{"compound": "WMo5N6", "space_group": "R32", "system": "neutral Mo vacancy (site 3 of 3), 48-atom cell, from the pure elements", "method": "MACE-MPA-0 (machine-learned potential)", "formation enthalpy [eV]": 0.30}